Simulation summary

| compound | space group | functional | result |
|---|---|---|---|
| SrGa2As2O7 | R32 | r2SCAN meta-GGA | energy separation between the highest and second-highest valence bands at the VBM k-point 0.64 eV; minimum interband spacing to the next-higher band over near-edge electron states 0.77 eV; minimum splitting between the top two valence bands near the VBM 0.02 eV; splitting between the spin-up and spin-down conduction band minima 0.00 eV; absolute VBM offset between spin channels 0.00 eV |
| monoclinic AgP$_{8}$I | Pc, no. 7 | r2SCAN meta-GGA | energy separation between the highest and second-highest valence bands at the VBM k-point 0.61 eV; minimum interband spacing to the next-higher band over near-edge electron states 0.22 eV; minimum splitting between the top two valence bands near the VBM 0.50 eV; splitting between the spin-up and spin-down conduction band minima 0.00 eV; absolute VBM offset between spin channels 0.00 eV; average effective mass of the heavier carrier 0.39 m_e |
| rhombohedral CaSb$_{2}$S$_{4}$ | R$\bar{3}$m, no. 166 | r²SCAN+rVV10 | energy separation between the highest and second-highest valence bands at the VBM k-point 1.46 eV; minimum interband spacing to the next-higher band over near-edge electron states 0.26 eV; minimum splitting between the top two valence bands near the VBM 0.40 eV; average effective mass of the heavier carrier 1.28 m_e |
| orthorhombic LaI$_{5}$ | P2$_{1}$2$_{1}$2, no. 18 | r²SCAN+rVV10 | energy separation between the highest and second-highest valence bands at the VBM k-point 0.22 eV; minimum interband spacing to the next-higher band over near-edge electron states 0.91 eV; minimum splitting between the top two valence bands near the VBM 0.08 eV; splitting between the spin-up and spin-down conduction band minima 0.00 eV; absolute VBM offset between spin channels 0.00 eV; mean in-plane effective mass of electrons m$_{e}$* 0.78 m_e |
| monoclinic RbAuI$_{3}$ | C2/m, no. 12 | r²SCAN+rVV10 | energy separation between the highest and second-highest valence bands at the VBM k-point 0.44 eV; minimum interband spacing to the next-higher band over near-edge electron states 2.41 eV; minimum splitting between the top two valence bands near the VBM 0.25 eV |
| rhombohedral KMn$_{4}$As$_{3}$ | R$\bar{3}$m, no. 166 | r²SCAN+rVV10 | energy separation between the highest and second-highest valence bands at the VBM k-point 0.00 eV; minimum interband spacing to the next-higher band over near-edge electron states 0.21 eV; minimum splitting between the top two valence bands near the VBM 0.00 eV |
| orthorhombic In$_{3}$P$_{2}$SCl | Pmn2$_{1}$, no. 31 | r²SCAN+rVV10 | energy separation between the highest and second-highest valence bands at the VBM k-point 0.28 eV; minimum interband spacing to the next-higher band over near-edge electron states 0.73 eV; minimum splitting between the top two valence bands near the VBM 0.19 eV; mean in-plane effective mass of electrons m$_{e}$* 0.17 m_e |
| NaGe2H2(OH) | R-3m | r²SCAN+rVV10 | energy separation between the highest and second-highest valence bands at the VBM k-point 0.00 eV; minimum interband spacing to the next-higher band over near-edge electron states 0.12 eV; minimum splitting between the top two valence bands near the VBM 0.00 eV; mean in-plane effective mass of electrons m$_{e}$* 0.07 m_e |
| tetragonal Cs$_{2}$AgAuCl$_{6}$ | I4/mmm, no. 139 | r²SCAN+rVV10 | energy separation between the highest and second-highest valence bands at the VBM k-point 1.23 eV; minimum interband spacing to the next-higher band over near-edge electron states 3.43 eV; minimum splitting between the top two valence bands near the VBM 1.10 eV; max(m*$_{DOS}$,e, m*$_{DOS}$,h) 2.42 m_e |
| tetragonal Y$_{2}$O$_{2}$Te | I4/mmm, no. 139 | r²SCAN+rVV10 | energy separation between the highest and second-highest valence bands at the VBM k-point 1.84 eV; minimum interband spacing to the next-higher band over near-edge electron states 1.42 eV; minimum splitting between the top two valence bands near the VBM 1.40 eV; splitting between the spin-up and spin-down conduction band minima 0.00 eV; absolute VBM offset between spin channels 0.00 eV |
| K2PtS2 | Immm | r²SCAN+rVV10 | energy separation between the highest and second-highest valence bands at the VBM k-point 0.97 eV; minimum interband spacing to the next-higher band over near-edge electron states 2.06 eV; minimum splitting between the top two valence bands near the VBM 0.89 eV |
| rhombohedral RbNbS$_{2}$ | R3m, no. 160 | r²SCAN+rVV10 | energy separation between the highest and second-highest valence bands at the VBM k-point 2.92 eV; minimum interband spacing to the next-higher band over near-edge electron states 1.16 eV; minimum direct VB1–VB2 splitting near the VBM 2.81 eV |
| orthorhombic Ga$_{3}$BO$_{6}$ | Pnma, no. 62 | r2SCAN meta-GGA | energy separation between the highest and second-highest valence bands at the VBM k-point 0.00 eV; minimum interband spacing to the next-higher band over near-edge electron states 1.96 eV; minimum splitting between the top two valence bands near the VBM 0.00 eV; splitting between the spin-up and spin-down conduction band minima 0.00 eV; absolute VBM offset between spin channels 0.00 eV |
| orthorhombic In$_{5}$P$_{3}$S$_{2}$Br$_{2}$ | Imm2, no. 44 | r²SCAN+rVV10 | energy separation between the highest and second-highest valence bands at the VBM k-point 0.16 eV; minimum interband spacing to the next-higher band over near-edge electron states 0.90 eV; minimum splitting between the top two valence bands near the VBM 0.07 eV; mean in-plane effective mass of electrons m$_{e}$* 0.18 m_e |
| orthorhombic LiAl$_{7}$Si$_{2}$N$_{10}$ | Pca2$_{1}$, no. 29 | r2SCAN meta-GGA | energy separation between the highest and second-highest valence bands at the VBM k-point 0.01 eV; minimum interband spacing to the next-higher band over near-edge electron states 0.33 eV; minimum splitting between the top two valence bands near the VBM 0.00 eV; splitting between the spin-up and spin-down conduction band minima 0.00 eV; absolute VBM offset between spin channels 0.00 eV |
| 3R-ZrCl$_{2}$ | R3m, no. 160 | r2SCAN meta-GGA | energy separation between the highest and second-highest valence bands at the VBM k-point 3.00 eV; minimum interband spacing to the next-higher band over near-edge electron states 0.55 eV; minimum splitting between the top two valence bands near the VBM 3.00 eV; mean m* of the heavier charge carrier (r²SCAN) 0.84 m_e; electron–hole directional contrast (r2SCAN) 8.7 |
| monoclinic Nb$_{2}$O$_{3}$Br$_{4}$ | C2, no. 5 | r²SCAN+rVV10 | energy separation between the highest and second-highest valence bands at the VBM k-point 0.07 eV; minimum interband spacing to the next-higher band over near-edge electron states 0.15 eV; minimum splitting between the top two valence bands near the VBM 0.04 eV; conduction-band effective mass in the lightest intralayer direction 4.57 m_e; in-plane electron effective mass anisotropy ratio (max/min) 3.9 |
| Si7O13 | P21 | r2SCAN meta-GGA | energy separation between the highest and second-highest valence bands at the VBM k-point 1.68 eV; minimum interband spacing to the next-higher band over near-edge electron states 0.36 eV; minimum splitting between the top two valence bands near the VBM 1.56 eV; splitting between the spin-up and spin-down conduction band minima 0.00 eV; absolute VBM offset between spin channels 0.00 eV; average effective mass of the heavier carrier 0.92 m_e |
| C5H4 | C2/m | r²SCAN+rVV10 | energy separation between the highest and second-highest valence bands at the VBM k-point 0.67 eV; minimum interband spacing to the next-higher band over near-edge electron states 1.79 eV; minimum splitting between the top two valence bands near the VBM 0.59 eV; splitting between the spin-up and spin-down conduction band minima 0.00 eV; absolute VBM offset between spin channels 0.00 eV |
| tetragonal Mg$_{2}$Mn$_{3}$Se$_{3}$S$_{2}$ | I4/mmm, no. 139 | r2SCAN meta-GGA | energy separation between the highest and second-highest valence bands at the VBM k-point 0.38 eV; minimum interband spacing to the next-higher band over near-edge electron states 0.11 eV; minimum splitting between the top two valence bands near the VBM 0.23 eV |
| orthorhombic TlCuZrS$_{3}$ | Cmcm, no. 63 | r2SCAN meta-GGA | energy separation between the highest and second-highest valence bands at the VBM k-point 0.28 eV; minimum interband spacing to the next-higher band over near-edge electron states 0.00 eV; minimum splitting between the top two valence bands near the VBM 0.17 eV; average effective mass of the heavier carrier 0.84 m_e |
| monoclinic Sn$_{2}$SiSe$_{4}$ | Pc, no. 7 | r2SCAN meta-GGA | energy separation between the highest and second-highest valence bands at the VBM k-point 0.77 eV; minimum interband spacing to the next-higher band over near-edge electron states 0.08 eV; minimum splitting between the top two valence bands near the VBM 0.52 eV; splitting between the spin-up and spin-down conduction band minima 0.00 eV; absolute VBM offset between spin channels 0.00 eV; average effective mass of the heavier carrier 0.82 m_e |
| orthorhombic Zr$_{2}$I$_{3}$Cl | Pmn2$_{1}$, no. 31 | r²SCAN+rVV10 | energy separation between the highest and second-highest valence bands at the VBM k-point 0.35 eV; minimum interband spacing to the next-higher band over near-edge electron states 0.00 eV; minimum splitting between the top two valence bands near the VBM 0.14 eV; average in-plane hole effective mass 1.06 m_e |
| rhombohedral ZnIn$_{2}$S$_{4}$ | - | r²SCAN+rVV10 | energy separation between the highest and second-highest valence bands at the VBM k-point 0.00 eV; minimum interband spacing to the next-higher band over near-edge electron states 1.41 eV; minimum splitting between the top two valence bands near the VBM 0.00 eV; mean in-plane effective mass of electrons m$_{e}$* 0.20 m_e |
| tetragonal Sr$_{2}$ZnO$_{2}$Cl$_{2}$ | I4/mmm, no. 139 | r²SCAN+rVV10 | energy separation between the highest and second-highest valence bands at the VBM k-point 1.60 eV; minimum interband spacing to the next-higher band over near-edge electron states 0.74 eV; minimum splitting between the top two valence bands near the VBM 1.55 eV; splitting between the spin-up and spin-down conduction band minima 0.00 eV; absolute VBM offset between spin channels 0.00 eV; average effective mass of the heavier carrier 0.73 m_e |
| monoclinic InGa$_{5}$B$_{2}$O$_{12}$ | P2$_{1}$/m, no. 11 | r2SCAN meta-GGA | energy separation between the highest and second-highest valence bands at the VBM k-point 0.03 eV; minimum interband spacing to the next-higher band over near-edge electron states 1.95 eV; minimum splitting between the top two valence bands near the VBM 0.02 eV; splitting between the spin-up and spin-down conduction band minima 0.00 eV; absolute VBM offset between spin channels 0.00 eV |
| Li4AgCl5 | I4/mmm | r²SCAN+rVV10 | energy separation between the highest and second-highest valence bands at the VBM k-point 1.14 eV; minimum interband spacing to the next-higher band over near-edge electron states 2.37 eV; minimum splitting between the top two valence bands near the VBM 1.05 eV; splitting between the spin-up and spin-down conduction band minima 0.00 eV; absolute VBM offset between spin channels 0.00 eV; average effective mass of the heavier carrier 0.59 m_e |
| tetragonal AgAuCl$_{4}$ | I$\bar{4}$, no. 82 | r2SCAN meta-GGA | energy separation between the highest and second-highest valence bands at the VBM k-point 0.00 eV; minimum interband spacing to the next-higher band over near-edge electron states 3.89 eV; minimum splitting between the top two valence bands near the VBM 0.00 eV; greater of the electron and hole DOS masses m$_{DOS}$ in r²SCAN 7.22 m_e |
| alpha-ZrNCl | Pmmn, no. 59 | r²SCAN+rVV10 | energy separation between the highest and second-highest valence bands at the VBM k-point 0.97 eV; minimum interband spacing to the next-higher band over near-edge electron states 1.05 eV; minimum splitting between the top two valence bands near the VBM 0.93 eV; average in-plane hole effective mass 0.51 m_e |
| orthorhombic CrSeCl | Pmma, no. 51 | r²SCAN+rVV10 | energy separation between the highest and second-highest valence bands at the VBM k-point 0.74 eV; minimum interband spacing to the next-higher band over near-edge electron states 0.49 eV; minimum splitting between the top two valence bands near the VBM 0.60 eV |
| orthorhombic BaGaSbO | Pmn2$_{1}$, no. 31 | r2SCAN meta-GGA | energy separation between the highest and second-highest valence bands at the VBM k-point 0.53 eV; minimum interband spacing to the next-higher band over near-edge electron states 0.00 eV; minimum splitting between the top two valence bands near the VBM 0.39 eV; splitting between the spin-up and spin-down conduction band minima 0.00 eV; absolute VBM offset between spin channels 0.00 eV; average effective mass of the heavier carrier 0.30 m_e |
| monoclinic Nb$_{2}$O$_{3}$Br$_{3}$ | C2, no. 5 | r²SCAN+rVV10 | energy separation between the highest and second-highest valence bands at the VBM k-point 1.60 eV; minimum interband spacing to the next-higher band over near-edge electron states 0.22 eV; minimum splitting between the top two valence bands near the VBM 0.98 eV; conduction-band effective mass in the lightest intralayer direction 0.35 m_e; in-plane electron effective mass anisotropy ratio (max/min) 5.7 |